First-principles data

When initially bare wurtzite ZnO(10-10), after replacing 0.7 O per nm² by 2 F each (1.34 nm² cell) is calculated with r2SCAN+rVV10, the number of back bonds broken in the simulation cell is 0.0.
We ran harmonic transition-state theory on r2SCAN+rVV10//rev-vdW-DF2 on ScBr3* + H* -> ScBr2* + HBr* on Al/Sc-terminated Al3Sc (111) (remark: the same calculation in rev-vdW-DF2 missed its lab check on barriers; no saddle, and the path may rise further) and found that its log10 of the forward rate constant in s⁻¹ at 200 °C, per site at unit coverages is -14.6, its log10 of the forward rate constant in s⁻¹ at 300 °C, per site at unit coverages is -9.4 and its log10 of the forward rate constant in s⁻¹ at 400 °C, per site at unit coverages is -5.8.
We ran PBEsol on HSE06 geometries on an Ir_Si center in α-quartz SiO2 (space group P3_221, no. 154) (charge +2, spin 1/2, about C2 symmetry, nucleus: O with 1 Si at 1.74 Å and 1 Ir at 1.77 Å, 1.77 Å from the atom with the most spin, mean of 2 alike) and found that its isotropic hyperfine parameter a for ¹⁷O is -3.44 MHz, its axial component of the ¹⁷O hyperfine tensor, (A∥ − A_iso)/2 is -19.2 MHz, its e²qQ/h for ¹⁷O is -6.23 MHz and its net spin within the atom's Voronoi cell is 0.109 electrons.
We ran transition-state theory on PBE0-D3(BJ) on the gas-phase reaction Ru(EtCp)(dmpd) + HF → Ru(EtCp)F + Hdmpd (dmpd: 2,4-dimethylpentadienyl) (remark: not checked against measurements; the saddle lies below the separated products; the barrier from the reactants' complex may be much higher) and found that its log10 of the pseudo-first-order rate constant in s⁻¹ at 100 Pa of co-reactant and 200 °C is -7.4, its log10 of the pseudo-first-order rate constant in s⁻¹ at 100 Pa of co-reactant and 300 °C is -4.2 and its log10 of the pseudo-first-order rate constant in s⁻¹ at 100 Pa of co-reactant and 400 °C is -2.6.
We ran RPBE//r2SCAN+rVV10 on a rearranged form of fluorinated rutile TiO2(110), with terminal F and bridging F, after replacing 1.7 O per nm² by 2 F each (periodic surface cell, 1.15 nm² in area) (remark: a rebuilt layer, which a real surface needn't reach; sensitive to the slab's thickness) and found that its vacuum level shift relative to the unmodified surface, referenced to the electrostatic potential deep in the slab is 0.00 eV.
When monoclinic (P21/c) HfO2 with Al on 6.25% of the cation sites, Sc on 6.25% of the cation sites and compensating vacancies on 3.12% of the O sites (stress-free, one quasi-random Hf28Al2Sc2O62 cell) is calculated with r2SCAN+rVV10, the effective CN of Al is 5.3, the mean bond length at Al sites is 1.916 angstrom, the effective CN of Hf is 6.5, the mean bond length at Hf sites is 2.115 angstrom, the effective CN of Sc is 6.6 and the mean bond length at Sc sites is 2.149 angstrom.
When P42/nmc tetragonal ZrO2 containing 3.12% germanium and 3.12% titanium on the metal sites (stress-free, Zr30GeTiO64 SQS supercell, one configuration) is calculated with r2SCAN+rVV10 (remark: the cell is held, and may deform if free), the mean Born dynamical charge of Ge is 3.91 e, the mean Born dynamical charge of Zr is 5.44 e, the mean Born dynamical charge of Ti is 5.14 e and the mean Born dynamical charge of O is -2.69 e.
We ran r2SCAN with a full core hole on an O atom (neighbours Ga at 1.82 Å (which has 5 O), Ga at 1.91 Å (5 O), Ga at 2.20 Å (6 O)) in amorphous Ga2O3 (defect-free, quenched sample 4, rearranged to a lower form, 1 eV broadening, energy scale calibrated to ZnO's measured peak) (remark: not checked against measurements; a learned potential made the glass) and found that its O K-edge XAS peak cross-section (1st of 2 peaks) is 1.32 Mb and its oxygen K-edge photoabsorption cross section at peak 2 of 2 is 0.60 Mb.
When missing oxygen atom in the amorphous In2O3 network is calculated with DD-PBE0 (remark: a learned potential made the glass; not checked against measurements; some of its traps are shallow in r2SCAN, and may ionise in a larger cell), the σ over samples of E(+2/0), each charge state at its most stable site is 0.12 eV.
We ran r2SCAN + one-dimensional multiphonon theory with HSE06 coupling on a F_C center in cubic diamond (C) (spin magnetic moments of 2 and 1 μB in charge states -1 and -2, respectively) (remark: one charge would lose its carrier to a band; the carrier changes its orbital on the way; such values missed their lab check badly, and real capture can be far faster) and found that its σn (direct multiphonon, 300 K, q = -1) is 1.3e-23 cm².
When hydrogen interstitial (H_i) in amorphous In-Zn oxide with In:Zn = 5:1 (model 6 (174 atoms/cell), Fermi level at EC, reservoir ½H2) is calculated with DD-PBE0 (remark: a learned potential made the glass; not checked against measurements), the formation energy of the most favorable site in the +1 charge state is -1.35 eV and the ΔEf(q = -1) at the lowest-energy site, with q = -1 limited to the hydride is 0.69 eV.
We ran r2SCAN + one-dimensional multiphonon theory with HSE06 coupling on a Ta_i center in 4H-SiC (space group P6_3mc, no. 186) (spin magnetic moments of 1 and 0 μB in charge states +2 and +1, respectively) (remark: from an extrapolated curve; other routes probably dominate; such values missed their lab check badly, and real capture can be far faster) and found that its σp(T = 300 K) for direct multiphonon capture of a hole at a defect of charge +1 is 1.1e-22 cm².
We ran rev-vdW-DF2 on W substituting for one Ru atom at a depth of 0.2 Å in Ru/Si-terminated RuSi(110) (CsCl structure) (remark: this method missed its lab check on pure metals) and found that its E_f(W_Ru) with respect to solid W and Ru is 1.63 eV and its E_seg (vs. equivalent site 4.2 Å deep, negative when this site is preferred) is -0.15 eV.
When the gas-phase insertion MoOCl3 + SiCl2 → MoO(SiCl3)Cl2 is calculated with ωB97X-D3(BJ), the Mo–Cl distance in the product (broken bond) is 3.70 angstrom, the Mo–Cl Mayer bond order in the product (broken bond) is 0.04, the length of the newly formed Mo–Si bond in the product is 2.47 angstrom, the Mo–Si Mayer bond order in the product (new bond) is 0.96, the length of the newly formed Si–Cl bond in the product is 2.03 angstrom and the Si–Cl Mayer bond order in the product (new bond) is 1.22.
When an isolated pair of neutral Pd and La atoms (lowest electronic state found, positive if the La end is positive) is calculated with scalar-relativistic r2SCAN, the dipole moment μ at an interatomic distance of 0.8 Å is -0.06 D, the dipole moment μ at an interatomic distance of 0.9 Å is 2.92 D, the dipole moment μ at an interatomic distance of 1 Å is 1.51 D, the dipole moment μ at an interatomic distance of 1.1 Å is 4.03 D, the dipole moment μ at an interatomic distance of 1.2 Å is 5.38 D and the dipole moment μ at an interatomic distance of 1.3 Å is 6.10 D.
When MgAgSb (space group F-43m) (r2SCAN structure) is calculated with PBEsol + Boltzmann transport with a constant mean free path (remark: the same calculation in r2SCAN missed its lab check; without dispersion, so weakly bound layers or chains may lie too far apart; the mean Hall coefficient's sign depends on the scattering that is assumed), the 295 K ordinary Hall coeff. (low field, − for electrons, + for holes) is 0.772 ×10⁻¹⁰ m³/C.
When the reaction Ni(cyclo[C(CHCH3)CHCHCHCH])* → Ni* + cyclo[C(CHCH3)CHCHCHCH]* on Ni/Si-terminated NiSi(111) is calculated with harmonic transition-state theory on optB88-vdW//rev-vdW-DF2 (remark: the same calculation in rev-vdW-DF2 missed its lab check on barriers; the saddle has no imaginary mode on a rigid slab; the surface itself rearranges; the saddle is mainly another motion than the bond's breaking), the log10 k_fwd (s⁻¹) at 200 °C is 2.0, the log10 k_fwd (s⁻¹) at 300 °C is 3.8, the log10 k_fwd (s⁻¹) at 400 °C is 5.1 and the log10 of the site-normalized backward rate constant in s⁻¹ at unit coverages, 300 °C is 7.6.
When the aqueous cleavage of the Ga-As bond of GaCl2(H2O)-AsH2 (a cluster model of GaAs) by acid hydrolysis with H3O⁺ (3 further explicit waters, etchant at 1 mol/L, hydrolysis) is calculated with r2SCAN-D4/SMD//B3LYP-D4 (remark: this method missed its lab check; in ωB97M-V/SMD it lies below a neighboring minimum, so is no barrier from that side; includes the metal's uptake of water; the metal may hold too few waters), the Gibbs free energy of TS2 (Ga–As bond cleavage) relative to the separated reactants at 25 °C is 27.1 kJ/mol.
We ran HSE06 on r2SCAN geometries on a Zn atom (bonded to 5 O; 2.29 Å from the defect) at interstitial H (charge +1; as a hydroxyl; nearest metals Zn at 2.3 Å, Zn at 2.3 Å, Zn at 2.5 Å, In at 2.6 Å and In at 2.7 Å) in a-In–Ga–Zn–O with cation ratio In:Ga:Zn = 3:1:2 (remark: such values missed their lab check; a learned potential made the glass) and found that its ⁶⁷Zn NQCC (C_Q) is -14.0 MHz.
We ran transition-state theory on rev-vdW-DF2//r2SCAN+rVV10 on the reaction [C6H5N]H* + MoOF4 → [C6H5N]MoOF3* + HF at a full inhibitor layer of aniline (bound by aniline → C6H6N* + ½ H2; 2.6 per nm²) on clean (110) surface of molybdenum (supercell area 1.54 nm², p_gas = 10 Pa) (remark: not checked against measurements; each molecule is taken to wait as the bound ion; its electronic state is in doubt; the adsorbed precursor is ionized, so this holds only at about one per cell; with estimated vibrations) and found that its Arrhenius activation energy referenced to the adsorbed state at 400 °C is 1.89 eV and its log10[k(400 °C)/s⁻¹] for the adsorbed precursor state reacting is -2.2.
When aqueous Si-O scission with F⁻ as the etching species (Si(OH)3-OSi(OH)3 cluster for SiO2) (associative pathway, 4 additional explicit waters, etchant concentration 1 mol/L) is calculated with ωB97M-V/SMD//B3LYP-D4 (remark: this method missed its lab check), the effective activation Gibbs energy at 25 °C (maximum rise above the lowest preceding minimum, reactants included) is 55.5 kJ/mol, the log10(k_Eyring/s⁻¹) per bond at 25 °C with 1 mol/L etchant is 3.1 and the log10 k_Eyring (second order, per bond, k in L mol⁻¹ s⁻¹, dilute limit, 25 °C) is 4.8.
We ran r2SCAN+rVV10 on acetylacetone (enol) adsorbed on bare Cu(100) (coverage 0.99 per nm², intact) and found that its q_ads (Bader, net) is -0.63 e and its work function change upon adsorption is -0.69 eV.
We ran r2SCAN meta-GGA on a V_Al center in Al (space group Fm-3m, no. 225) (remark: not checked against measurements) and found that its migration volume ΔVm is 3.7 Å^3, its Vineyard prefactor is 7.3 THz and its imaginary mode frequency at the transition state (absolute value) is 3.7 THz.
When an O atom (bonded to 2 In and 1 Ga; 3.94 Å from the defect) at interstitial H (charge +1; as a hydroxyl; nearest metals Ga at 2.3 Å, In at 2.5 Å, In at 2.5 Å, Ga at 2.7 Å and Ga at 2.9 Å) in a-InGaO (In:Ga = 1:2) is calculated with r2SCAN meta-GGA (remark: such values missed their lab check; a learned potential made the glass), the C_Q(¹⁷O) is 4.48 MHz and the quadrupolar asymmetry parameter ηQ is 0.39.
When a Zn atom (bonded to 4 O at 1.96 to 2.12 Å) in a-InGaZnO4 obtained at a quenching rate of 3 K ps⁻¹ (undefected host, quenched structure no. 3) is calculated with HSE06 on r2SCAN geometries (remark: such values missed their lab check; a learned potential made the glass), the ⁶⁷Zn NQCC (C_Q) is 26.0 MHz.
We ran ωB97M-V//ωB97X-D3(BJ) on the gas-phase reaction Ni(CO)3(N2)⁻ (weakly bound complex) → Ni(CO)2(N2)⁻ + CO (remark: not checked against measurements; the double hybrid and the other functionals disagree) and found that its 0 K dissociation energy is 1.15 eV.
We ran rev-vdW-DF2 on CH3CH2CH adsorbed on Pt(111) and found that its shortest C–Pt bond length between adsorbate and surface is 2.06 angstrom, its longest C-H bond length in the adsorbate is 1.12 angstrom and its longest intra-adsorbate C-C bond length is 1.53 angstrom.
We ran r2SCAN on r2SCAN+rVV10 geometries on a C atom (in a molecule with no bond to the surface; bonded to 3 H and C) of intact adsorbed acetic acid on hydroxylated α-Al2O3(0001), with 15.3 bridging OH per nm² (coverage 0.73 per nm²) and found that its Bader effective charge of carbon in the ground state is -0.01 e, its Bader charge on core-ionised C, counting the hole's positive charge is -1.10 e and its Bader electrons gained by the adsorbate upon core-hole creation (overestimates the charge transfer) is 0.07.
When the product complex of the gas-phase reaction CoCp(CO)2 + SiCl(OSiH3)3 → CoCl(CO)2 + Si(OSiH3)3(cyclo[CHCHCHCHCH]) (singlet; second reactant: a molecular model of a chloride; surface modeled: silica) is calculated with ωB97M-V//ωB97X-D3(BJ) (remark: not checked against measurements), the H − H(separated reactants) at 298 K is 97.8 kJ/mol.
We ran binary-encounter-Bethe (BEB) theory on Hartree-Fock orbitals with an ωB97M-V threshold on gaseous TiCl(OMe)2 (name: chlorodimethoxotitanium) (remark: not checked against measurements; Hartree-Fock's electronic state may differ from DFT's) and found that its maximum of the total ionization cross section σ_ion(E) for electron collisions is 15.9 Å² and its electron ionization (EI) cross-section peak energy is 78 eV.
We ran r2SCAN + harmonic transition-state theory on regular network O atom close to the interface of amorphous Al2O3 on amorphous InGaZnO4 (0.6 Å into the amorphous Al2O3 from interface 1, total charge +1, reaction: O-H → H on another O, sought towards the channel's middle) (remark: one path at one site in one model; only H's modes are counted; no tunnelling; not checked against measurements) and found that its hydrogen/deuterium rate ratio of the forward reaction at 125 °C is 3.9, its hydrogen/deuterium rate ratio of the forward reaction at 400 °C is 2.4, its kH/kD for the reverse reaction at 125 °C is 3.4 and its kH/kD for the reverse reaction at 400 °C is 2.2.
We ran PBEsol on HSE06 geometries on In on Si's site next to interstitial Fe in diamond cubic Si (space group Fd-3m) (charge 0, spin 3/2, about C2v symmetry, nucleus: Si with 4 Si at 2.34 to 2.36 Å, 4.57 Å from the atom with the most spin, mean of 4 alike) (remark: the isotropic part lacks core polarization) and found that its ²⁹Si isotropic hyperfine coupling constant is -5.07 MHz and its ²⁹Si anisotropic hyperfine parameter b (with A∥ = a + 2b) is -0.91 MHz.